At the EV93 level, Ag₆CaGa₄ in P6̄m2 shows a density of states within about 0.4 eV of the Fermi energy of 0.363 states/eV per atom.
At the r²SCAN level, a neutral missing vanadium atom in Co₇V in Fm3̄m (32-atom simulation cell) (remark: doubtful) shows a density of states within about 0.4 eV of the Fermi energy of 0.783 states/eV per atom, a spin polarisation in the vicinity of the Fermi level of -65.16 %, a cell spin magnetic moment of 42.91 μ_B and a largest single-site spin moment (m_max) of 2.049 μ_B.
At the GGA-PBEsol level, a neutral In-on-Cu antisite in AuCuIn₂Sn₄ in P3m1 (32-atom simulation cell) (remark: doubtful: the cell, or its vacuum, may be too small for this result) shows a density of states within about 0.4 eV of the Fermi energy of 0.416 states/eV per atom.
According to LDA (VWN), LaPt4Ag in F-43m has a density of states within about 0.4 eV of the Fermi energy of 0.594 states/eV per atom.